First-principles data

formula & system & method & remark & result \\
\hline
Pt (111), bare & reaction MoO2(acac)2 → MoO2(acac)* + acac* (MoO2(acac)2 = bis(acetylacetonato)dioxomolybdenum), 1.67 nm² supercell & RPBE//r2SCAN+rVV10 & not checked against measurements; a structure isn't fully relaxed; its electronic state is in doubt & reaction energy from the separated reactants to the adsorbed products 1.55 eV \\
clean TiN(100) & reaction [C2H5S]* + MoCl5 → Cl* + [C2H5S]MoCl4* at a full inhibitor layer of diethyl disulfide (bound by Et2S2 → 2 C2H5S*; 2.8 per nm²), less one molecule per cell,, 1.78 nm² supercell & rev-vdW-DF2//r2SCAN+rVV10 & not checked against measurements & ΔE$_{rxn}$ (separated reactants → separated products) -0.65 eV \\
wurtzite CoO(0001) with 5.7 bridging OH per nm² (a model of cobalt's native oxide) & inhibitor layer of trimethoxy(propyl)silane (bound by Si(nPr)(OMe)3 + H* → SiC5H13O2* + CH4O), 1.40 nm² cell & optB88-vdW//r2SCAN+rVV10 & r2SCAN+rVV10 missed its lab check on layers' densities and losses; this method nearly closes the oxide's gap & reaction energy per added molecule from 0 to 0.7 per nm² -1.00 eV \\
amorphous HfO$_2$ with 6.7×10¹⁴ OH/cm² & HfCl4 adsorbed on a full inhibitor layer of 1-hexyne (bound by BuCCH + OH* → C6H9* + H2O; 5.0 per nm²), less one molecule per cell,, surface cell area 1.19 nm², p = 10 Pa & transition-state theory on optB88-vdW//r2SCAN+rVV10 & not checked against measurements; it binds more strongly between the inhibitors; one patch of a glass that a learned potential made; rates may be too high at low temperature; with estimated vibrations & common logarithm of the fraction of sites occupied by the intact molecule at equilibrium at 250 °C, disregarding reactions -5.9 \\
(NH$_2$ + H)/Si(100)-(2×1) (1 NH$_2$ and 1 H per dimer, all NH$_2$ on the same side of the row) & reaction Si-H* + MoOCl4 → Si-MoOCl3* + HCl, 1.18 nm² supercell & HSE06-D3(BJ)//r2SCAN+rVV10 & r2SCAN+rVV10 missed its lab check on barriers & TS energy relative to separated reactants -0.64 eV \\
Ru (0001), bare & reaction Ru(tmm)(CO)3 → C7H5O3Ru* + H* (by C-H scission; Ru(tmm)(CO)3 = tricarbonyl(trimethylenemethane)ruthenium) at a full inhibitor layer of imidazole (bound by imidazole → C3H3N2* + ½ H2; 4.4 per nm²), surface cell area 1.57 nm², p = 10 Pa & transition-state theory on rev-vdW-DF2//r2SCAN+rVV10 & not checked against measurements; assumes that the H is carried off; from a constrained structure, not a true saddle; the inhibitors move aside, over an unknown barrier; the top may be a constrained point on the way into the layer; with estimated vibrations & log10 of the net turnover frequency in s⁻¹ at 150 °C, neglecting competing reactions -9.6; log10 of the net turnover frequency in s⁻¹ at 250 °C, neglecting competing reactions -8.0; log10 of the net turnover frequency in s⁻¹ at 350 °C, neglecting competing reactions -6.9 \\
Cu (100), bare & bis(ethylcyclopentadienyl)ruthenium adsorbed, 1.01 nm² supercell & r2SCAN+rVV10 & crowded by its periodic images & molecular adsorption energy (negative if bound) -1.21 eV \\
methylated amorphous SiO2 (a model of SiOCH), with 2.8 Si-CH3 and 1.4 OH per nm² & reaction O-[C3H9Si]* + Si(OH)(OtBu)3 → O-Si(OtBu)3* + [C3H9Si]OH (Si(OH)(OtBu)3 = tris(tert-butoxy)(hydroxy)silane) at a full inhibitor layer of (dimethylamino)trimethylsilane (bound by SiMe3(NMe2) + H* → SiC3H9* + C2H7N; 0.7 per nm²), 1.45 nm² cell & ωB97M-V//r2SCAN+rVV10 & not checked against measurements; a higher saddle may lie on the way; from a constrained structure, not a true saddle; one patch of a glass that a learned potential made; the slab may have a lower form & TS energy relative to separated reactants 2.21 eV; activation energy E$_a$ referenced to the adsorbed state 3.25 eV \\
bare CoSi$_2$(111) with the surface stacking sequence Si/Co/Si & reaction C4H9S* → C4H8 + SH* at a full inhibitor layer of butanethiol (bound by BuSH → C4H9S* + H*; 3.6 per nm²), 1.10 nm² supercell & optB88-vdW//r2SCAN+rVV10 & r2SCAN+rVV10 missed its lab check on layers' densities and losses & ΔE$_r$ (products adsorbed on the surface) 0.36 eV; reaction energy ΔE, products fully separated 1.44 eV; byproduct desorption energy, E$_{des}$ 1.08 eV \\
W (110), bare & reaction [C4H10Si]H* + HfCl4 → [C4H10Si]HfCl3* + HCl at a full inhibitor layer of butylsilane (bound by SiH3(nBu) → SiC4H11* + ½ H2; 4.7 per nm²), less one molecule per cell,, surface cell area 1.48 nm², p = 10 Pa & transition-state theory on r2SCAN+rVV10 & not checked against measurements; from a constrained structure, not a true saddle; the reference layer relaxed to a lower form; the top may be a constrained point on the way into the layer; with estimated vibrations & log10 of the net turnover frequency in s⁻¹ at 150 °C, neglecting competing reactions -0.8; log10 of the net turnover frequency in s⁻¹ at 250 °C, neglecting competing reactions -0.8; log10 of the net turnover frequency in s⁻¹ at 350 °C, neglecting competing reactions -0.9 \\
hydroxylated ZrO$_2$($\bar{1}$11) in the monoclinic phase, with 4.5 bridging OH/nm² & reaction [C2H5O]* + MoCl5 → Cl* + [C2H5O]MoCl4 at a full inhibitor layer of ethanol (bound by EtOH + OH* → C2H5O* + H2O; 4.5 per nm²), less one molecule per cell,, 1.33 nm² supercell & rev-vdW-DF2//r2SCAN+rVV10 & not checked against measurements; in the adsorbed product the ligand only bridges to the surface & reaction energy from the separated reactants to the adsorbed products -1.81 eV \\
disordered RuO2 layer on Ru(0001), with 3.8 OH per nm² (a model of ruthenium's native oxide) & reaction O-H* + HfCpCl3 → O-Hf(C5H5)Cl2* + HCl (HfCpCl3 = trichloro(cyclopentadienyl)hafnium), 1.57 nm² cell & rev-vdW-DF2//r2SCAN+rVV10 & r2SCAN+rVV10 missed its lab check on barriers; a higher saddle may lie on the way; its electronic state is in doubt; one patch of a glass that a learned potential made; other bonds change too & TS energy relative to separated reactants -0.17 eV \\